| Formula | Symmetry | Theory | Remark | Result |
|---|---|---|---|---|
| TaVFe₂P₂ (tantalum vanadium iron phosphide) | Pmn2₁ | r2SCAN meta-GGA | - | density 9.455 g/cm³; average nearest-neighbour interatomic distance 2.307 angstrom; unit-cell parameter a 3.520 angstrom; cell length b 5.990 angstrom; unit-cell parameter c 6.756 angstrom; average distance between V and its 15 nearest neighbours 2.750 angstrom |
| Fe₄Ru₈MgInGa₂ | I4/mmm | GGA-PBEsol | - | density 10.16 g/cm³; average nearest-neighbour interatomic distance 2.557 angstrom; unit-cell parameter a 5.969 angstrom; unit-cell parameter c 12.03 angstrom; average distance between In and its 14 nearest neighbours 2.801 angstrom; average distance between Mg and its 14 nearest neighbours 2.770 angstrom |
| Lu₄S₅O₃ | Cm | HSE06 hybrid DFT | - | density 6.612 g/cm³; average nearest-neighbour interatomic distance 2.130 angstrom; unit-cell parameter a 16.88 angstrom; cell length b 3.779 angstrom; unit-cell parameter c 7.969 angstrom; conventional unit-cell parameter β 116.2 ° |
| Ti₂CuAlPt intermetallic | Amm2 | GGA-PBEsol | - | density 8.793 g/cm³; average nearest-neighbour interatomic distance 2.656 angstrom; unit-cell parameter a 3.815 angstrom; cell length b 3.787 angstrom; unit-cell parameter c 19.94 angstrom; average distance between Al and its 12 nearest neighbours 2.748 angstrom |
| Zr₄Co₃NiSi₄ (zirconium cobalt nickel silicide) | Pm | r2SCAN meta-GGA | - | density 6.718 g/cm³; average nearest-neighbour interatomic distance 2.459 angstrom; unit-cell parameter a 6.464 angstrom; cell length b 3.822 angstrom; unit-cell parameter c 7.131 angstrom; conventional unit-cell parameter β 90.17 ° |
| SiCO₄ | P1 | r2SCAN meta-GGA | - | density 2.425 g/cm³; average nearest-neighbour interatomic distance 1.440 angstrom; unit-cell parameter a 4.417 angstrom; cell length b 6.110 angstrom; unit-cell parameter c 6.172 angstrom; average distance between Si and its 4 nearest neighbours 1.629 angstrom |
| Ba2Ca2P2O | I4/mmm | HSE06 hybrid DFT | - | density 3.993 g/cm³; average nearest-neighbour interatomic distance 2.696 angstrom; unit-cell parameter a 4.646 angstrom; unit-cell parameter c 16.67 angstrom; average distance between Ca and its 2 nearest neighbours 2.323 angstrom |
| Ba₃Hg₂P₄ (barium mercury phosphide) | C2/m | GGA-PBEsol | - | density 6.464 g/cm³; average nearest-neighbour interatomic distance 2.743 angstrom; unit-cell parameter a 16.64 angstrom; cell length b 4.478 angstrom; unit-cell parameter c 6.987 angstrom; conventional unit-cell parameter β 112.4 ° |
| Al₃GaSb₂As₂ | Cmm2 | r2SCAN meta-GGA | - | density 4.343 g/cm³; average nearest-neighbour interatomic distance 2.531 angstrom; unit-cell parameter a 8.371 angstrom; cell length b 8.377 angstrom; unit-cell parameter c 5.933 angstrom; average distance between Sb and its 4 nearest neighbours 2.632 angstrom |
| Hg₂Mg₅CdTe₈ (mercury magnesium cadmium telluride) | Pm | GGA-PBEsol | - | density 5.085 g/cm³; average nearest-neighbour interatomic distance 2.794 angstrom; unit-cell parameter a 7.925 angstrom; cell length b 4.589 angstrom; unit-cell parameter c 15.11 angstrom; conventional unit-cell parameter β 100.2 ° |
| Ti₃SiGe₅ | C2 | r2SCAN meta-GGA | - | density 6.373 g/cm³; average nearest-neighbour interatomic distance 2.637 angstrom; unit-cell parameter a 4.882 angstrom; cell length b 8.456 angstrom; unit-cell parameter c 6.752 angstrom; conventional unit-cell parameter β 90.05 ° |
| Ta₄IrRhNi₁₆ intermetallic | P-1 | r2SCAN meta-GGA | - | density 12.34 g/cm³; average nearest-neighbour interatomic distance 2.494 angstrom; unit-cell parameter a 6.732 angstrom; cell length b 6.732 angstrom; unit-cell parameter c 6.843 angstrom; average distance between Rh and its 12 nearest neighbours 2.600 angstrom |
| Ga2AlInAs3Sb | Cm | r2SCAN meta-GGA | - | density 5.074 g/cm³; average nearest-neighbour interatomic distance 2.522 angstrom; average distance between Al and its 4 nearest neighbours 2.523 angstrom; average distance between In and its 4 nearest neighbours 2.653 angstrom |
| BeZn₃S₄ (beryllium zinc sulfide) | P-43m | GGA-PBEsol | - | density 3.873 g/cm³; average nearest-neighbour interatomic distance 2.199 angstrom; unit-cell parameter a 5.229 angstrom; average distance between S and its 4 nearest neighbours 2.267 angstrom |
| YMn₃Ga₄O₁₂ (yttrium manganese gallium oxide) | Im-3 | HSE06 hybrid DFT | not the ground state | density 6.067 g/cm³; average nearest-neighbour interatomic distance 1.952 angstrom; unit-cell parameter a 7.348 angstrom; average distance between Ga and its 6 nearest neighbours 1.967 angstrom |
| La₂Zn₆SiGe | Amm2 | r2SCAN meta-GGA | - | density 6.734 g/cm³; average nearest-neighbour interatomic distance 2.634 angstrom; unit-cell parameter a 5.958 angstrom; cell length b 5.965 angstrom; unit-cell parameter c 10.70 angstrom; average distance between Si and its 5 nearest neighbours 2.532 angstrom |
| La₃RhZn₃SnGe | P-6 | r2SCAN meta-GGA | - | density 7.273 g/cm³; average nearest-neighbour interatomic distance 2.780 angstrom; unit-cell parameter a 7.163 angstrom; unit-cell parameter c 4.662 angstrom; average distance between Sn and its 9 nearest neighbours 3.141 angstrom; average distance between Ge and its 9 nearest neighbours 3.078 angstrom |
| Ag₁₂SnGeS₂O₁₆ | I-4m2 | r2SCAN meta-GGA | - | density 6.587 g/cm³; average nearest-neighbour interatomic distance 1.888 angstrom; unit-cell parameter a 7.027 angstrom; unit-cell parameter c 18.44 angstrom; average distance between Ge and its 4 nearest neighbours 1.767 angstrom; average distance between Sn and its 4 nearest neighbours 1.964 angstrom |
| Ba4SiGe7 | R3 | HSE06 hybrid DFT | - | density 5.471 g/cm³; average nearest-neighbour interatomic distance 2.808 angstrom; unit-cell parameter a 9.750 angstrom; unit-cell parameter c 12.01 angstrom; average distance between Si and its 3 nearest neighbours 2.474 angstrom; average distance between Ge and its 3 nearest neighbours 2.548 angstrom |
| Na₃Sr₃As₂Sb | P-62m | HSE06 hybrid DFT | - | density 3.901 g/cm³; average nearest-neighbour interatomic distance 3.140 angstrom; unit-cell parameter a 7.958 angstrom; unit-cell parameter c 4.684 angstrom; average distance between As and its 9 nearest neighbours 3.233 angstrom |
| Ca2IrRhSi2 | P21/m | r2SCAN meta-GGA | - | density 6.082 g/cm³; average nearest-neighbour interatomic distance 2.637 angstrom; unit-cell parameter a 6.947 angstrom; cell length b 4.117 angstrom; unit-cell parameter c 8.237 angstrom; conventional unit-cell parameter β 90.00 ° |
| BaSr₃Au₂O (barium strontium gold oxide) | Immm | r2SCAN meta-GGA | - | density 6.361 g/cm³; average nearest-neighbour interatomic distance 2.794 angstrom; unit-cell parameter a 4.959 angstrom; cell length b 5.204 angstrom; unit-cell parameter c 16.39 angstrom; average distance between Ba and its 2 nearest neighbours 2.602 angstrom |
| La₃YCu₄S₄Te₄ | P1 | HSE06 hybrid DFT | - | density 6.265 g/cm³; average nearest-neighbour interatomic distance 2.530 angstrom; unit-cell parameter a 6.474 angstrom; cell length b 7.476 angstrom; unit-cell parameter c 7.684 angstrom; average distance between Y and its 4 nearest neighbours 2.823 angstrom |
| Sc₅SiS₅ | C2/m | r2SCAN meta-GGA | - | density 3.143 g/cm³; average nearest-neighbour interatomic distance 2.598 angstrom; unit-cell parameter a 11.78 angstrom; cell length b 5.255 angstrom; unit-cell parameter c 7.434 angstrom; conventional unit-cell parameter β 108.4 ° |
| V₂Al₂B (vanadium aluminum boride) | Amm2 | r2SCAN meta-GGA | - | density 4.165 g/cm³; average nearest-neighbour interatomic distance 2.291 angstrom; unit-cell parameter a 2.994 angstrom; cell length b 3.073 angstrom; unit-cell parameter c 28.88 angstrom; average distance between B and its 2 nearest neighbours 2.176 angstrom |
| Ag2Pd4Al | P1 | r2SCAN meta-GGA | - | density 10.32 g/cm³; average nearest-neighbour interatomic distance 2.712 angstrom; unit-cell parameter a 4.767 angstrom; cell length b 4.848 angstrom; unit-cell parameter c 4.877 angstrom; average distance between Ag and its 12 nearest neighbours 2.799 angstrom |
| Pb6Se3STe2 | C2 | HSE06 hybrid DFT | - | density 7.979 g/cm³; average nearest-neighbour interatomic distance 3.050 angstrom; unit-cell parameter a 7.675 angstrom; cell length b 13.27 angstrom; unit-cell parameter c 7.678 angstrom; conventional unit-cell parameter β 109.9 ° |
| Zn₄Si₄Bi₆SbP | P1 | GGA-PBEsol | - | density 6.604 g/cm³; average nearest-neighbour interatomic distance 2.537 angstrom; unit-cell parameter a 7.342 angstrom; cell length b 7.420 angstrom; unit-cell parameter c 8.656 angstrom; average distance between Sb and its 4 nearest neighbours 2.577 angstrom |
| Cd₂HgC₃N₆ | C2/m | HSE06 hybrid DFT | - | density 5.517 g/cm³; average nearest-neighbour interatomic distance 1.521 angstrom; unit-cell parameter a 6.255 angstrom; cell length b 10.84 angstrom; unit-cell parameter c 5.274 angstrom; conventional unit-cell parameter β 113.3 ° |
| Mn₄Co₈SiGe₃ | Pm-3m | GGA-PBEsol | - | density 8.722 g/cm³; average nearest-neighbour interatomic distance 2.422 angstrom; unit-cell parameter a 5.630 angstrom; average distance between Si and its 8 nearest neighbours 2.407 angstrom; average distance between Ge and its 8 nearest neighbours 2.448 angstrom |
| Mo3TeSSe4 | Cm | r2SCAN+D3(BJ) | - | density 6.701 g/cm³; average nearest-neighbour interatomic distance 2.503 angstrom; unit-cell parameter a 13.36 angstrom; cell length b 3.322 angstrom; unit-cell parameter c 10.18 angstrom; conventional unit-cell parameter β 123.1 ° |
| ordered Zn₀.₂₅Hg₀.₇₅Se | Cm | r2SCAN meta-GGA | - | density 7.367 g/cm³; average nearest-neighbour interatomic distance 2.563 angstrom; unit-cell parameter a 15.86 angstrom; cell length b 4.260 angstrom; unit-cell parameter c 7.396 angstrom; conventional unit-cell parameter β 117.5 ° |